{"compound": "OH-terminated α-cristobalite SiO2(101) with 4.9 single Si-OH groups per nm²", "system": "band of the O-H stretch of weakly hydrogen-bonded OH bonded to Si (the lower in wavenumber of 2 such; one mode per cell) at the reacting site before the step O-HfCl3* + O → O-HfOCl2* + Cl (earlier: HfCl4 binds at O-H and loses Cl as HCl), 1.6 nm² cell", "method": "PBEsol", "avg. bond length (stretching bonds) [Å]": 0.984}
{"compound": "the aqueous equilibrium [Sn(NH3)(H2O)4]²⁺ ⇌ [Sn(NH3)(OH)(H2O)2]⁺ + H2O + H⁺", "method": "r2SCAN-D4/SMD//B3LYP-D4 with 12 explicit outer waters", "remark": "the same calculation in ωB97M-V/SMD missed its lab check; the method's mean absolute error on like measurements is 2.6 log units", "acidity constant pK_a at 25 °C": -0.4}
{"compound": "ZB indium monophosphide", "system": "As_In, charge +1, spin 1/2, about Td symmetry, nucleus: P with 1 As at 2.47 Å and 3 In at 2.60 Å, with the most spin, mean of 4 alike", "method": "DD-PBE0 on HSE06 geometries", "remark": "the isotropic part lacks core polarization", "A_iso(³¹P) [MHz]": 212, "³¹P dipolar HFC A_dip (A∥ = A_iso + 2A_dip) [MHz]": 52.5}
{"compound": "the reaction SiHF3* → SiF3* + H* on Pt(111)", "method": "rev-vdW-DF2", "remark": "this method missed its lab check; the path may rise further; it probably has a faster way to split; only an estimate, as no saddle converged", "activation energy (E_a) relative to the adsorbed reactant state [eV]": 0.37, "transition-state energy relative to the gas-phase reactant [eV]": 0.15}
{"compound": "bare Ru(0001)", "system": "band of the rock of CH2 bonded to C and Ru (mixed with the skeletal bend at CH bonded to two C, Pt and Ru; Ru-C stretch of CH bonded to two C, Pt and Ru; the lower in wavenumber of 2 such; one mode per cell) at the reacting site after the step Pt(MeCp)Me3 → C9H15Pt* + H* (Pt(MeCp)Me3 dissociates at a C-H bond of the ring's methyl), 1.0 nm² cell", "method": "PBEsol", "remark": "not checked against measurements; the product may have lower forms", "out-of-plane IR intensity per cell [km/mol]": 0.0}
{"compound": "Ta_W in free-standing monolayer 2H-WSe2 under 4% biaxial tensile strain", "method": "HSE06", "remark": "not checked against measurements", "zero-charge formation energy from bcc Ta and bcc W metals [eV]": -1.07}
{"compound": "tetragonal rutile tin(IV) oxide", "system": "Bi_Sn, in its lowest form at each charge", "method": "HSE06", "remark": "not checked against measurements", "lowest eigenvalue of the elastic dipole tensor in charge state +1, with the Fermi level at the VBM (positive for lattice expansion) [eV]": 1.3, "intermediate principal value of the force dipole tensor (elastic dipole, positive for dilation of the crystal) in the +1 charge state, E_F at the valence band top [eV]": 5.1, "highest principal component of the elastic dipole tensor, P_max (charge state +1, Fermi level at the valence band maximum, positive for expansion of the host) [eV]": 5.7}
{"compound": "thermal ALD of Ni on Ni(111) using Ni(CH2CHCH2)2 and H2O2", "system": "doses: 10 Pa for 2 s then 100 Pa for 10 s, with 5 s purges", "method": "a mean-field microkinetic model on optB88-vdW//rev-vdW-DF2 (worse than guessing on published processes)", "remark": "this model missed its lab check; the model has no sink for the precursor's carbon, so any that stays limits growth; unlimited, CVD-like growth from an endless supply of gas, with solid C favoured", "net growth per cycle of nickel at a deposition temperature of 300 °C [atoms/nm²]": 19, "net growth per cycle of nickel at a deposition temperature of 400 °C [atoms/nm²]": 80}
{"compound": "metallic silver (Ag)", "space_group": "Fm-3m", "system": "vacancy-mediated titanium diffusion, on Ag's site, paired with a vacancy of Ag", "method": "r2SCAN", "remark": "not checked against measurements", "3D migration barrier [eV]": 0.72, "highest transition-state energy among the impurity hops, referenced to the ground-state impurity–vacancy complex [eV]": 0.72, "vacancy–solute binding energy, positive for attraction [eV]": 0.01}
{"compound": "amorphous indium gallium zinc oxide with an atomic ratio of In:Ga:Zn = 5:1:6", "system": "O atom (bonded to 3 In and 1 Zn; 3.92 Å from the defect) at interstitial H (charge -1; as a hydroxyl; nearest metals In at 2.6 Å, In at 2.6 Å, In at 2.6 Å, Ga at 2.7 Å and Zn at 2.9 Å)", "method": "r2SCAN", "remark": "such values missed their lab check; a learned potential made the glass; it may ionize in a larger cell; metals trap two of the electrons, and in HSE06 such forms are almost never as stable as charge +1; includes a lasting rearrangement of the glass", "¹⁷O quadrupole coupling constant (C_Q) [MHz]": 2.82, "asymmetry η_Q of the quadrupole coupling tensor": 0.58}
{"compound": "the reaction Co(acac)2* → Co(CH3C(O)CHC(CH2)O)(acac)* + H* on Si-terminated CoSi2(111) precovered with 2.7 acac per nm²", "system": "1.49 nm² cell, acac: acetylacetonate", "method": "r2SCAN+rVV10//rev-vdW-DF2", "remark": "the same calculation in rev-vdW-DF2 missed its lab check on clean surfaces' barriers; an adsorbed state may be short-lived; the barrier may be far too high, as the path may not begin at the reactant's lowest pose; the surface itself rearranges; the layer rearranges into a higher form than its reference, and a lower one may exist; the search may have missed a lower arrangement of the layer; may be bound too weakly, as this method favours another spin", "activation energy (E_a) relative to the adsorbed reactant state [eV]": 1.90}
{"compound": "Ge substituting for Rh at the Σ3 (111)[1-10] symmetric tilt grain boundary in RhAl with the CsCl structure", "system": "one solute atom per 0.61 nm²", "method": "PBEsol", "remark": "not checked against measurements; the fracture surfaces are metastable", "Rice-Wang embrittlement energy per solute atom, signed negative for embrittlers and positive for cohesion enhancers, solute at its lowest-energy site on either fracture surface [eV]": -1.57}
{"compound": "Ru replacing Co at the coincident-site interface formed by Si-terminated CoSi2(111) and N-terminated WC-type TaN(0001)", "system": "one solute atom per 0.86 nm², matched at 7:12 surface cells, rotated by 10.9°, TaN strained by -2.2% and -2.2%", "method": "RPBE", "remark": "the same calculation in r2SCAN missed its lab check; an idealized interface, with no sites tried inside the TaN; a lower structure may exist; the clean interface may be only metastable; the conductor would break within itself first; the fracture surfaces are metastable", "Rice-Wang change in work of separation per solute atom, solute on the CoSi2 fracture surface (negative if embrittling) [eV]": 0.60}
{"compound": "ordered Hf0.5Zr0.5O2", "space_group": "Pc", "system": "W_Hf, polar orthorhombic phase, Hf and Zr in alternate (001) planes, charge +1, spin 1/2, about C1 symmetry, nucleus: Zr with 7 O at 2.02 to 2.27 Å, 3.42 Å from the atom with the most spin", "method": "HSE06", "remark": "not checked against measurements; the sign means little, as η is near 1", "C_Q(⁹¹Zr) [MHz]": 24.8, "asymmetry of the EFG tensor": 0.98}
{"compound": "bare Co(0001) slab", "system": "O atom (bonded to C, and to 3 Co of the surface) of intact adsorbed acetone, coverage 1.19 per nm²", "method": "PBEsol ΔSCF on r2SCAN+rVV10 geometries", "O 1s binding energy (referenced to the Fermi level, calibrated to one measured line) [eV]": 531.66}
{"compound": "diamond cubic Si", "space_group": "Fd-3m", "system": "Au on Si's site next to Sn on Si's site, charge 0, spin 1/2, about Cs symmetry, nucleus: Si with 4 Si at 2.36 to 2.37 Å, 3.82 Å from the atom with the most spin, mean of 2 alike", "method": "PBEsol on HSE06 geometries", "integrated spin magnetization in the atom's Voronoi volume [electrons]": 0.018}
{"compound": "zinc-blende GaP", "space_group": "F-43m", "system": "As on Ga's site, in its lowest form at each charge", "method": "DD-r2SCAN", "remark": "the same atoms are lower as another defect; not checked against measurements", "(+2/+1) level relative to the valence band maximum [eV]": 0.74, "rate of change with pressure of E_T − E_V for the (+2/+1) level [meV/GPa]": 13, "d[E_C − ε(+2/+1)]/dP [meV/GPa]": -31}
{"compound": "bare Cu2O(111)", "system": "surface Cu atom (bonded to O; 2.9 Å below the adsorbate-free surface's top heavy atom; one of 3 alike) beside reacted AlMe2(OiPr) (split into C4H10AlO (on Cu and O) and CH3 (on O)), coverage 0.81 per nm²", "method": "PBEsol ΔSCF on r2SCAN+rVV10 geometries", "remark": "its lab check passed, but had no case like this; another termination may be more stable; the surface is metastable, as it has a lower form; includes a rearrangement of the slab; its calibration, in a metal, may not carry over; other products may be lower; less sure for a transition metal in a compound", "BE(Cu 2p3/2) relative to E_vac of the surface prior to adsorption (single-line experimental calibration) [eV]": 937.56}
{"compound": "perovskite-type BaZrO3 incorporating 1 Sc on the Zr sublattice and 1 H in the interstices per 8 formula units", "system": "lowest arrangement found, stress-free, space group Pm", "method": "PBEsol", "remark": "not checked against measurements", "ω_min of the optical phonons at Γ (41-atom cell, nonanalytic term excluded) [1/cm]": 40, "highest Γ-point optical phonon frequency (41-atom cell, without LO-TO splitting) [1/cm]": 3035}
{"compound": "an adatom of Al on free-standing monolayer GeSe (puckered)", "method": "HSE06", "remark": "the same atoms are lower as another defect; such sites, shapes and spins missed their lab check", "Bader net charge on aluminum in charge state 0 [e]": 1.40, "M_tot (spin only, q = -1) [μ_B]": 0.0, "d_NN(Al–Ge), q = -1 [Å]": 2.60, "Bader net charge on aluminum in charge state -1 [e]": 0.84}
{"compound": "clean GaAs(110)", "system": "reaction Al(CH3)3(g) → Al(CH3)2* + CH3* (dissociative adsorption; Al(CH3)2 goes to the Ga atom and CH3 to the As atom) at two top atoms that face each other across a trough (bare Ga and bare As), 1.35 nm² cell", "method": "transition-state theory on HSE06-D3(BJ)//r2SCAN+rVV10", "remark": "r2SCAN+rVV10 missed its lab check on barriers", "log₁₀ of the first-order rate constant for reaction from the adsorbed state, in s⁻¹, at 400 °C": -4.6, "log₁₀ of the first-order rate constant for reaction from the adsorbed state, in s⁻¹, at 550 °C": -1.3, "log₁₀ of the first-order rate constant for reaction from the adsorbed state, in s⁻¹, at 700 °C": 1.0}
{"compound": "Si DB backed by three Si atoms near the Si(001)/HfSiO4 interface", "system": "0.5 Å into the Si from interface 2, the lower (001) face of Si against HfSiO4, total charge 0, reaction: Si-Cl + H2O → Si-OH + HCl", "method": "HISS", "remark": "one path at one site in one model; not checked against measurements", "initial-state energy E_IS referenced to the isolated neutral passivated dangling bond and H2O(g) [eV]": -0.51, "energy of the final state with respect to the neutral passivated site alone and a free H2O molecule [eV]": 0.87}
{"compound": "cubic indium sesquioxide", "system": "Vac_In–F_i pair, on the In site with 6 O neighbours at a mean 2.19 Å, net spin 2 μB at charge 0 and 1 μB at charge -1", "method": "r2SCAN", "remark": "the same atoms are lower as another defect; one charge is never the lowest (negative U); from an extrapolated curve; such values missed their lab check", "structural relaxation energy of the q = -1 state from the atomic positions of the q = 0 state [eV]": 1.16, "electron–phonon coupling strength (Huang–Rhys factor) in charge state -1, from the geometry of charge state 0": 36}
{"compound": "amorphous ZrO2", "system": "reaction Zr-O + CH3OH → Zr-OCH3 + H-O of one molecule with one Zr-O bond, at one 2.05 Å bond picked as typical, with the attacked Zr bonded to 6 O, and the leaving O to 3 Zr at angles of 99° and 125° to the bond", "method": "r2SCAN on r2SCAN+rVV10 geometries", "remark": "the same calculation in r2SCAN+rVV10 missed its lab check on reaction energies; a learned potential made the glass; other bonds change too; the search is unsure in glasses with a metal; the molecule splits at another bond first", "ΔE_r with respect to the isolated gas molecule and the empty glass host (exothermic if < 0) [eV]": 2.86}
{"compound": "cubic yttrium(III) oxide", "space_group": "Ia-3", "system": "Cu_Y, on the Y site with 6 O neighbours at a mean 2.28 Å, net spin 1 μB at charge -1 and 0 μB at charge -2", "method": "r2SCAN", "remark": "it has rearranged away from the named sites; this method missed its lab check", "(−1/−2) level relative to the valence band maximum [eV]": 2.68, "(−1/−2) level's depth below the conduction band minimum [eV]": 1.99}
{"compound": "Mn-for-Si substitution at the coincidence interface of O-terminated α-quartz SiO2(0001) on tetragonal MoSi2(110)", "system": "most stable site, one solute atom per 1.59 nm², matched at 9:7 surface cells, rotated by 19°, SiO2 strained by 4.4% and 4%", "method": "r2SCAN", "remark": "an idealized interface, with no sites tried inside the SiO2; the partner has distorted", "shortest Mn-O distance from the solute [Å]": 2.40, "shortest Mn-Si distance from the solute [Å]": 2.52, "shortest Mn-Mo distance from the solute [Å]": 2.69, "atoms-in-molecules (AIM) charge of the Mn solute atom [e]": 0.67, "Hirshfeld magnetic moment of the Mn solute [μ_B]": 3.55, "atomic volume of the Mn solute (Voronoi) [Å^3]": 15.0}
{"compound": "non-crystalline In-Ga oxide of metal composition In:Ga = 2:1", "system": "O atom (bonded to 3 In and 1 Ga; 2.76 Å from the defect) at an O vacancy (charge 0; the missing O was bonded to 3 In; nearest metals In at 1.6 Å, In at 1.9 Å, In at 2.3 Å, In at 3.3 Å and In at 3.5 Å)", "method": "HSE06 on r2SCAN geometries", "remark": "such values missed their lab check; a learned potential made the glass", "¹⁷O quadrupole coupling constant (C_Q) [MHz]": -2.53}
{"compound": "OH⁻ attack on a SiF3-Ge(SiH3)3 cluster representing SiGe with Si–Ge bond rupture in aqueous medium", "system": "3 further explicit waters, etchant at 1 mol/L, associative path", "method": "r2SCAN-D4/SMD//B3LYP-D4", "remark": "this method missed its lab check; the change with temperature is unreliable; rough, as its top isn't a saddle; ωB97M-V's barriers for Ge and SiGe are far above those from measured etch rates", "lg(k/s⁻¹) per bond from Eyring theory at 80 °C and c(etchant) = 1 mol/L": 6.4}
{"compound": "Mn diffusion along the coincidence interface of Ru(0001) with β-Si3N4(0001)", "system": "matched at 25:3 surface cells, rotated by 30°, Si3N4 strained by 2.6% and 2.6%", "method": "r2SCAN", "remark": "this method missed its lab check; an idealized interface", "energy change on segregation from the lowest-energy site in bulk Ru (negative if energetically favourable) [eV]": -0.79}
{"compound": "H2O2(ad) → OOH(ad) + H(ad) on Cp/Rh(111) (Cp precoverage 1.9 × 10¹⁴ cm⁻²)", "system": "1.57 nm² cell", "method": "RPBE//rev-vdW-DF2", "remark": "any barrier to entering the layer is left out; a reactant or product has no intact minimum; further bonds break past the saddle", "transition-state energy relative to the gas-phase reactant [eV]": 0.56}
{"compound": "amorphous indium gallium zinc oxide with an atomic ratio of In:Ga:Zn = 1:3:2", "system": "Zn atom (bonded to 3 O; 3.14 Å from the defect) at an O vacancy holding one H (charge -1; as H on metal; the missing O was bonded to 2 In, 1 Ga and 1 Zn; nearest metals Ga at 2.1 Å, In at 2.2 Å, Zn at 2.2 Å, In at 2.4 Å and Zn at 3.2 Å)", "method": "r2SCAN", "remark": "such values missed their lab check; a learned potential made the glass; it may ionize in a larger cell; metals trap two of the electrons, and in HSE06 such forms are almost never as stable as charge +1; the sign means little, as η is near 1", "⁶⁷Zn NMR quadrupolar coupling parameter C_Q [MHz]": 47.2, "asymmetry η_Q of the quadrupole coupling tensor": 0.94}
{"compound": "CdI2-type CaCl2 bilayer with antiparallel AbC AcB stacking", "system": "sites lettered from the bottom, anions in capitals", "method": "rev-vdW-DF2", "remark": "not checked against measurements", "interlayer spacing d (between the facing atomic planes) [Å]": 2.936, "electrostatic potential jump from the vacuum below to the vacuum above [mV]": -68.2, "interlayer shear mode of rigid layers [1/cm]": 21.8, "interlayer breathing mode of rigid layers [1/cm]": 38.2, "V_top − V_bottom (mean electrostatic potential at each layer's atoms) [mV]": -64.5}